[r2SCAN+rVV10] Fm-3m Au(111)/Pnma MgB4(100) (remark: this method failed a lab check: work of separation): interfacial work of separation = 1.63 J/m²
[r2SCAN+rVV10] Pm-3m CoAl(110)/Fm-3m ThN(100): interfacial work of separation = 2.51 J/m², closest atomic contact across the interface = 2.73 angstrom, contact potential difference = 2.76 eV
[r2SCAN meta-GGA] amorphous SiO2/HfO2 gate stack with BO_x dipole layer (remark: a learned potential made the glass): ΔVt = -0.070 V, thickness increment Δt = 2.22 angstrom, formation energy E_f per cation (crystalline oxide reference) = 0.133 eV
[r2SCAN+rVV10] Fm-3m Fe3Al(111)/P63/mmc InSe(0001) (remark: this method failed a lab check: work of separation): interfacial work of separation = 1.75 J/m²
[r2SCAN+rVV10 with HSE06 band edges] MgAl2S4 on ZrNI (remark: this method failed a lab check: barrier for holes): VBO (ZrNI relative to MgAl2S4) = 0.574 eV
[r2SCAN+rVV10 with HSE06 band edges] film of Fm-3m CdO(100) on P42/mnm TiO2(100), lattice match 2: VBO (CdO relative to TiO2) = 2.05 eV, CBO (CdO relative to TiO2) = -0.449 eV
[r2SCAN+rVV10] Im-3m Na(100)/P-62m CaAgAs(10-10) (remark: this method failed a lab check: work of separation): interfacial work of separation = 1.12 J/m²
[r2SCAN+rVV10 with HSE06 band edges] film of F-43m BN(100) on Fm-3m CaO(100), lattice match 2: VBO (BN relative to CaO) = 1.91 eV, CBO (BN relative to CaO) = 2.39 eV
[r2SCAN+rVV10] Fm-3m Mg2Si(111)/P-421m BaS3(101): interfacial work of separation = 0.990 J/m², closest atomic contact across the interface = 2.23 angstrom, interface dipole barrier = -0.146 eV
[HSE06 with spin–orbit coupling] In0.875Al0.125As0.375P0.625/InP interface, coherently strained to (001)-oriented InP: CBO (InP relative to In0.875Al0.125As0.375P0.625) = 0.0113 eV, VBO (In0.875Al0.125As0.375P0.625 relative to InP) = 0.152 eV, calculated band gap of In0.875Al0.125As0.375P0.625 = 1.22 eV, calculated band gap of InP = 1.38 eV
[HSE06 with spin–orbit coupling] Cd0.6875Mg0.3125S/Cd0.9375Mg0.0625S interface, coherently strained to (001)-oriented Hg0.0625Mg0.9375S: CBO (Cd0.9375Mg0.0625S relative to Cd0.6875Mg0.3125S) = -0.291 eV, VBO (Cd0.6875Mg0.3125S relative to Cd0.9375Mg0.0625S) = -0.212 eV, calculated band gap of Cd0.6875Mg0.3125S = 2.69 eV, calculated band gap of Cd0.9375Mg0.0625S = 2.18 eV
[r2SCAN+rVV10] P63/mmc MoTe2(0001) on P63/mmc BN(0001): interfacial work of separation = 0.352 J/m², closest atomic contact across the interface = 3.63 angstrom, interface dipole barrier = 0.263 eV
[r2SCAN+rVV10] P-3m1 SiTe2(01-11)/P42/mnm TiO2(100) (remark: this method failed a lab check: work of separation): interfacial work of separation = 0.536 J/m²
[r2SCAN+rVV10] I4/m Ti5Te4(100)/P-3m1 Co2AlSi2(0001): interfacial work of separation = 0.714 J/m², closest atomic contact across the interface = 2.43 angstrom, contact potential difference = -1.21 eV
[r2SCAN+rVV10] P63/mcm Ti5Si3(0001)/P63/mmc Ti(10-10), lattice match 4: interfacial work of separation = 4.21 J/m², closest atomic contact across the interface = 2.42 angstrom, contact potential difference = -0.711 eV
[r2SCAN+rVV10] I4/mmm Pt2Si(101)/R-3c AlF3(01-12) (remark: this method failed a lab check: work of separation): interfacial work of separation = 0.315 J/m²
[r2SCAN+rVV10 with HSE06 band edges] film of Fm-3m CaSe(100) on P4/nmm BiOF(001): VBO (CaSe relative to BiOF) = 2.97 eV, CBO (CaSe relative to BiOF) = 1.61 eV
[r2SCAN+rVV10 with HSE06 band edges] Fd-3m La2Sn2O7(100) on P63mc ZnO(11-20): VBO (La2Sn2O7 relative to ZnO) = -0.0969 eV, CBO (La2Sn2O7 relative to ZnO) = 1.82 eV
[r2SCAN+rVV10] B2AsP (I-42d), (116) surface (remark: may be polar): surface energy γ = 2.06 J/m²
[HSE06 with spin–orbit coupling] In0.6875Al0.3125As/InP on In0.6875Ga0.3125As(001): CBO (InP relative to In0.6875Al0.3125As) = 0.0497 eV, VBO (In0.6875Al0.3125As relative to InP) = 0.237 eV, calculated band gap of In0.6875Al0.3125As = 0.982 eV, calculated band gap of InP = 1.27 eV
[r2SCAN+rVV10 with HSE06 band edges] Cmcm TaB(111) on top of Ia-3 Gd2O3(110) (remark: this method failed a lab check: a barrier's change between two metals on one substrate; 4f levels left out): electron Schottky barrier = 1.37 eV, hole Schottky barrier = 4.02 eV
[r2SCAN+rVV10] P63/mmc BN(0001)/P-3m1 SnSe2(0001): interfacial work of separation = 0.298 J/m², closest atomic contact across the interface = 3.40 angstrom, interface dipole barrier = -0.247 eV
[r2SCAN+rVV10] Im-3m Li(110)/Pm-3m YZn(110): interfacial work of separation = 1.50 J/m², closest atomic contact across the interface = 2.78 angstrom, contact potential difference = -0.512 eV
[r2SCAN+rVV10] Fm-3m SrS(100)/I4/mmm Ba2ZrO4(001): interfacial work of separation = 1.19 J/m², closest atomic contact across the interface = 2.65 angstrom, interface dipole barrier = 1.65 eV
[r2SCAN+rVV10] I4/mmm La2O2Te(103)/Ia-3 Lu2O3(110): interfacial work of separation = 1.09 J/m², closest atomic contact across the interface = 2.19 angstrom, interface dipole barrier = 0.642 eV
[r2SCAN+rVV10 with HSE06 band edges] InOCl/Mo0.5W0.5Te2 heterobilayer: CBO (InOCl relative to Mo0.5W0.5Te2) = -0.809 eV
[r2SCAN meta-GGA] amorphous SiO2/HfO2 gate stack with LuO_x dipole layer (remark: a learned potential made the glass): thickness increment Δt = 2.47 angstrom, formation energy E_f per cation (crystalline oxide reference) = 0.138 eV
[r2SCAN+rVV10] Pnma La2TiO5(001)/I-42d CuGaS2(110): interfacial work of separation = 1.19 J/m², closest atomic contact across the interface = 1.83 angstrom, interface dipole barrier = -2.47 eV
[r2SCAN+rVV10] Pnma CaTiO3(100)/Cmc21 Si2N2O(110): interfacial work of separation = 1.56 J/m², closest atomic contact across the interface = 1.67 angstrom, interface dipole barrier = -1.12 eV
[r2SCAN+rVV10 with HSE06 band edges] film of R3m MoS2(0001) on P42/mnm GeO2(100), lattice match 2: VBO (MoS2 relative to GeO2) = 3.37 eV, CBO (MoS2 relative to GeO2) = 1.03 eV
[r2SCAN+rVV10] Im-3m Ta(110)/I-42d CuAlSe2(101): closest atomic contact across the interface = 2.56 angstrom, interface dipole barrier = 0.483 eV
[r2SCAN+rVV10] R-3 CaSnF6(11-20) on Pmc21 ScAlN2(100) [wurtzite (11-20)], fit 2: interfacial work of separation = 2.14 J/m², closest atomic contact across the interface = 1.74 angstrom, interface dipole barrier = -0.0717 eV